DFT results

amorphous SiO₂ slab with 2.1 –OSiMe3/nm² and 2.1 OH/nm² on its surface, O atom (in O2; bonded to O, and to Si of the surface) of reacted O2 (turned into CH3O2 (with CH3 from the slab, on Si)), θ = 0.69 nm⁻² by HSE06 ΔSCF on r²SCAN+rVV10 geometries (remark: its lab check passed, but had no case like this; one small patch, and a learned potential made the glass; the surface is metastable, as it has a lower form; other products may be lower) → core-level O 1s binding energy (from the vacuum level of the adsorbate-free surface, calibrated to one measured line) 537.70 eV, core-level O 1s binding-energy shift (relative to the substrate's own line) 0.16 eV
bare monoclinic HfO2(-111), O atom (bonded to C and Si) of intact adsorbed Si(OEt)4, coverage 0.76 per nm² by HSE06 ΔSCF on r²SCAN+rVV10 geometries (remark: its lab check passed, but had no case like this) → core-level O 1s binding energy (from the vacuum level of the adsorbate-free surface, calibrated to one measured line) 537.33 eV, core-level O 1s binding-energy shift (relative to the substrate's own line) 1.85 eV